First-principles data

## SrVO3Cl (Pnma)
HSE06 (on a learned potential's structures, which DFT didn't relax again where its forces were small, with any size correction from that potential's own relaxations, and in HSE06's lattice) results
migration barrier for interstitial Cu along the easiest path, by HSE06: 0.278 eV

## YCoAl2 (Cmcm)
r2SCAN results
shear modulus: 52 GPa
Young's modulus: 132 GPa

## BaSn3O4 (R-3m)
r2SCAN results
volume: 23.1 Å³/atom

## Sr3InO (Pm-3m)
r2SCAN results
shear modulus: 27 GPa
Young's modulus: 68 GPa

## Pr2Pd2Cd (P4/mbm)
r2SCAN results
remark: 4f levels left out
theoretical band gap: 0.00 eV

## Cr3Si-type Nb3Sb
r2SCAN results
adsorption energy of H by r2SCAN: -1.15 eV

## K2ThO3 (C2/c)
r2SCAN results
volume: 18.6 Å³/atom

## HfPdGa (P-62m), (10-10) facet
r2SCAN results
surface energy: 1.89 J/m2

## ScO (Pmmn), (031) facet
PBEsol results
surface energy: 0.94 J/m2

## Be36(CPN)(CN2)35 (Fmm2)
HSE06 results
theoretical band gap: 4.04 eV

## CuGaSeS (I212121), Bi on Se's site
the study of a defect (r²SCAN, against HSE06's band edges) results
defect's formation energy in mid-gap, under the growth that favours it: 1.61 eV

## Sr2Pd2Sb (C2/c), (20-1) surface
r²SCAN+rVV10 results
work function: 3.19 eV